r2SCAN+D3(BJ) predicts that TiHfSe2Te2 (Pm) has a unit-cell parameter a of 6.444 Å, a lattice parameter b of 3.755 Å, a c of 6.503 Å, a D_calc of 6.748 g/cm3, an average nearest-neighbor distance ⟨d_NN⟩ of 2.653 Å and a lattice angle β of the conventional cell of 90.04 °.

PBE predicts that MoGeSi (I4mm) has a unit-cell parameter a of 3.278 Å and a c of 8.087 Å.

PBE+D3(BJ) gives ordered Hf0.75Zr0.25Se2 (P2/m) a unit-cell parameter a of 6.457 Å, a lattice parameter b of 3.728 Å and a c of 12.12 Å.

PBEsol predicts that NbP (I4_1md) has a unit-cell parameter a of 3.320 Å, a c of 11.29 Å, a D_calc of 6.609 g/cm3, an average nearest-neighbor distance ⟨d_NN⟩ of 2.519 Å and a separation of the closest pair of atoms of 2.519 Å. Experiment gives it a = 3.325, c = 11.38 Å (NbP type, room-temperature phase) and a density of 6.5 g/cm³ (tetragonal, 298 K).

r2SCAN gives Mg16ScAl12 (I-43m) a unit-cell parameter a of 10.41 Å.

r2SCAN gives a lithium dopant on a zinc site in AlGaZnO4 (Imma) (1-in-4 replacement) a unit-cell parameter a of 5.724 Å, a lattice parameter b of 5.843 Å, a c of 8.213 Å, an average distance from the impurity site to the 4 nearest atoms of 1.968 Å and an atomic volume change ΔΩ/Ω_0 of -0.561 %.

rev-vdW-DF2 predicts that SnPtS2Se2 (P3m1) has a unit-cell parameter a of 3.722 Å and a c of 11.05 Å.

PBE gives HfTiSi2 (P21/m) a unit-cell parameter a of 5.149 Å, a lattice parameter b of 3.720 Å, a c of 6.758 Å, a D_calc of 7.250 g/cm3, an average nearest-neighbor distance ⟨d_NN⟩ of 2.541 Å and a lattice angle β of the conventional cell of 90.96 °.

PBE gives a calcium dopant on a lithium site in LiC (Immm) (doped at 1 in 32, biaxially strained by -1% in the (001) plane) a unit-cell parameter a of 3.592 Å, a lattice parameter b of 4.782 Å, a c of 5.485 Å, an average distance from the impurity site to the 7 nearest atoms of 2.532 Å and an atomic volume change ΔΩ/Ω_0 of 1.816 %.

PBE predicts that ordered TiSi0.5Ge0.5 (Pmmm) has a unit-cell parameter a of 3.661 Å, a lattice parameter b of 3.790 Å and a c of 4.458 Å.

PBE gives an antimony dopant on a niobium site (4-fold site) in Nb8N5 (Cmmm) (1-in-16 replacement) a unit-cell parameter a of 6.274 Å, a lattice parameter b of 8.648 Å, a c of 6.262 Å, an average distance from the impurity site to the 4 nearest atoms of 2.457 Å and an atomic volume change ΔΩ/Ω_0 of 2.460 %.

r2SCAN predicts that a copper dopant on a magnesium site (site 2 of 3) in ZnMg2O3 (P-6m2) (with 8.33% copper) has a unit-cell parameter a of 3.486 Å, a c of 12.64 Å, an average distance from the impurity site to the 5 nearest atoms of 2.058 Å and an atomic volume change ΔΩ/Ω_0 of 0.017 %.

PBE gives Sc5YN6 (C2/m) a unit-cell parameter a of 10.74 Å, a lattice parameter b of 3.239 Å and a c of 9.175 Å.

PBEsol predicts that a niobium dopant on a silicon site (site 1 of 2) in ZrHfSi2O8 (Cm) (1-in-6 replacement) has a unit-cell parameter a of 12.27 Å, a lattice parameter b of 3.786 Å, a c of 6.495 Å, an average distance from the impurity site to the 6 nearest atoms of 2.038 Å and an atomic volume change ΔΩ/Ω_0 of 3.369 %.

PBE predicts that CaSi4 (Fmmm) (remark: doubtful) has a unit-cell parameter a of 6.474 Å and a lattice parameter b of 6.660 Å.

PBE predicts that chalcopyrite GaAgSe2 (I-42d) has a unit-cell parameter a of 6.048 Å, a c of 11.29 Å, a D_calc of 5.394 g/cm3, an average nearest-neighbor distance ⟨d_NN⟩ of 2.517 Å and a separation of the closest pair of atoms of 2.468 Å. Measurements on GaAgSe2 (I-42d) find a = 5.985, c = 10.9 Å (chalcopyrite, 298 K) and a density of 5.84 g/cm³ (chalcopyrite, X-ray).